- m-HfO2(001)/a-SiO2 heterostructure, O atom (bonded to 1 Si at 1.62 Å and 2 Hf at 2.08 to 2.52 Å; 2.8 Å from the defect's centre; 0.2 Å into the monoclinic HfO2 from the interface) at an O vacancy (charge -1; spin moment 1 μB; 0.6 Å into the amorphous SiO2 from the interface) in a stack: hybrid DFT (HSE06) (remark: one small model of the interface) intrinsic-atomic-orbital (IAO) charge of O (ground state) -0.88 e
- film of Hf0.5Zr0.5O2 on SiO2-covered Si(001), O atom (bonded to 1 H at 0.97 Å, 1 Si at 1.68 Å and 1 Zr at 2.36 Å; bonded to the added H; 0.3 Å into the amorphous Hf0.5Zr0.5O2 from the SiO2/Hf0.5Zr0.5O2 interface nearest the channel's lower face) at interstitial H (charge +1; 1.0 Å into the amorphous Hf0.5Zr0.5O2 from the SiO2/Hf0.5Zr0.5O2 interface nearest the channel's lower face) in a stack: hybrid DFT (HSE06) (remark: one small model of the interface) intrinsic-atomic-orbital (IAO) charge of O (ground state) -0.81 e
- amorphous In3GaZn2O8 capped with amorphous Al2O3, O atom (bonded to 1 Al at 1.73 Å, 1 Zn at 1.94 Å and 1 In at 2.06 Å; 2.8 Å from the defect's centre; 0.2 Å into the amorphous In3GaZn2O8 from the interface) at an O vacancy with added H (charge +1; 0.8 Å into the amorphous In3GaZn2O8 from the interface) in a stack: hybrid DFT (HSE06) (remark: one small model of the interface) intrinsic-atomic-orbital (IAO) charge of O (ground state) -0.99 e
- SiO2/Si(111) stack (structure 2), O atom (bonded to 1 Si at 1.56 Å; 0.0 Å from the defect's centre; 0.7 Å into the amorphous SiO2 from the interface) at an O dangling bond (backed by one Si) (charge 0; spin moment 1 μB; 0.7 Å into the amorphous SiO2 from the interface) in a stack: hybrid DFT (HSE06) (remark: one small model of the interface; not converged with the cell's size) intrinsic-atomic-orbital (IAO) charge of O (ground state) -0.82 e
- film of ZrO2 on SiO2-covered Si(001), O atom (bonded to 2 Si at 1.60 to 1.68 Å with an angle of 146°; 2.5 Å from the defect's centre; at the Si/SiO2 interface at the channel's upper face) at interstitial H (charge +1; 0.9 Å into the Si from the Si/SiO2 interface at the channel's upper face) in a stack: hybrid DFT (HSE06) (remark: one small model of the interface) intrinsic-atomic-orbital (IAO) charge of O (ground state) -0.88 e
- film of HfO2 on SiO2-covered Si(110), O atom (bonded to 1 Si at 1.69 Å and 2 Hf at 2.17 to 2.24 Å; 2.1 Å from the defect's centre; 0.3 Å into the amorphous SiO2 from the SiO2/HfO2 interface nearest the channel's upper face) at an O vacancy (charge +2; 1.5 Å into the amorphous HfO2 from the SiO2/HfO2 interface nearest the channel's upper face) in a stack: hybrid DFT (HSE06) (remark: one small model of the interface) intrinsic-atomic-orbital (IAO) charge of O (ground state) -0.87 e
- amorphous Al2O3 film on a β-Ga2O3(-201) substrate, O atom (bonded to 3 Al at 1.74 to 1.90 Å; 2.6 Å from the defect's centre; 4.7 Å into the amorphous Al2O3 from the other interface) at an O vacancy (charge +2; 5.4 Å into the amorphous Al2O3 from the interface) in a stack: hybrid DFT (HSE06) (remark: one small model of the interface; the glass has partly ordered; includes a wider rearrangement of the stack; atoms move off their sites) intrinsic-atomic-orbital (IAO) charge of O (ground state) -0.91 e
- Al2O3 on Ge(001), O atom (bonded to 1 Al at 1.86 Å and 2 Ge at 1.91 to 1.93 Å; 4.2 Å from the defect's centre; 0.6 Å into the amorphous Al2O3 from the interface) at a Ge dangling bond (backed by three Ge) with N in place of the Ge (charge -2; 1.2 Å into the Ge from the interface) in a stack: hybrid DFT (HSE06) (remark: one small model of the interface) intrinsic-atomic-orbital (IAO) charge of O (ground state) -0.77 e